DFT results

Na2ZnPtO4 (P2/m) / Boltzmann equation in the hybrid HSE06 / off-diagonal share of the lattice thermal conductivity at 300 K in an HSE06 BTE calculation: 2.94 % / lattice thermal conductivity anisotropy ratio κ_max/κ_min at 300 K (BTE, HSE06): 3.53 / HSE06 Boltzmann-transport lattice thermal conductivity κ_l along the poorest-conducting direction at 300 K: 4.29 W m⁻¹ K⁻¹ / avg. phonon linewidth/frequency (300 K, BTE, HSE06): 2.11 % / κ_l,avg (HSE06, T = 300 K): 8.6 W m⁻¹ K⁻¹
Sc2GeO5 (C2/c) / Boltzmann equation in the hybrid HSE06 / off-diagonal share of the lattice thermal conductivity at 300 K in an HSE06 BTE calculation: 7.74 % / lattice thermal conductivity anisotropy ratio κ_max/κ_min at 300 K (BTE, HSE06): 1.17 / HSE06 Boltzmann-transport lattice thermal conductivity κ_l along the poorest-conducting direction at 300 K: 9.17 W m⁻¹ K⁻¹ / mean fractional phonon linewidth ⟨Γ/ω⟩ at T = 300 K from HSE06: 1.2 % / κ_l,avg (HSE06, T = 300 K): 9.85 W m⁻¹ K⁻¹
Cu2CdIn2Se5 (Cm) / Boltzmann equation in the hybrid HSE06 / off-diagonal share of the lattice thermal conductivity at 300 K in an HSE06 BTE calculation: 3.20 % / lattice thermal conductivity anisotropy ratio κ_max/κ_min at 300 K (BTE, HSE06): 1.18 / HSE06 Boltzmann-transport lattice thermal conductivity κ_l along the poorest-conducting direction at 300 K: 4.27 W m⁻¹ K⁻¹ / avg. phonon linewidth/frequency (300 K, BTE, HSE06): 3.90 % / κ_l,avg (HSE06, T = 300 K): 4.55 W m⁻¹ K⁻¹
Pb2B2O5 (P1) / Boltzmann equation in the hybrid HSE06 / off-diagonal share of the lattice thermal conductivity at 300 K in an HSE06 BTE calculation: 23.01 % / lattice thermal conductivity anisotropy ratio κ_max/κ_min at 300 K (BTE, HSE06): 1.54 / lowest principal lattice thermal conductivity κ_lat at T = 300 K with the HSE06 hybrid functional: 0.94 W m⁻¹ K⁻¹ / avg. phonon linewidth/frequency (300 K, BTE, HSE06): 2.98 % / direction-averaged lattice thermal conductivity κ_lat at 300 K from the HSE06 phonon BTE: 1.18 W m⁻¹ K⁻¹